Calculated properties

At the DLPNO-CCSD(T)/CBS//B3LYP-D4 plus ωB97M-V/SMD solvation level, the aqueous cleavage of the Si-O bond of Si(SiH3)3-OH (a cluster model of silicon) by F⁻ (microsolvated by 3 extra waters, 1 mol/L etchant, associative route) (remark: this method missed its lab check) shows an overall free-energy barrier ΔG‡ (25 °C, largest climb from the reactants or any earlier minimum) of 92.2 kJ mol⁻¹ and a per-bond log10 TST rate (rate in s⁻¹) for 1 M etchant at T = 25 °C of -3.4.
According to DFT (r2SCAN), a free-standing 1.02 nm diameter [001] nanowire of MoSi2 (I4/mmm) (48 atoms per repeat, as Mo16Si32) has an electronic density of states at the Fermi energy, N(E_F) of 0.259 states/(eV atom).
At the rev-vdW-DF2 level, surface-bound COOH on silicon-terminated Mo₃Si(110) (remark: this method missed its lab check) shows an energy of formation from H₂O(g), CH₄(g) and H₂(g) of 1.38 eV.
At the ωB97X-D3(BJ) level, the complex of HfClF₃ with AlCl₂F formed when HfF₄ and AlCl₃ exchange ligands in the gas phase (spin multiplicity 1) shows a S − S(separated reactants) at 298 K and 1 bar of -151.2 J/(mol K), an additional inter-reactant F–Al bond distance of 1.78 angstrom, a F–Al Mayer BO (additional inter-reactant bond) of 0.66 and a Σq_Hirshfeld (atoms of reactant 1) of 0.03 e.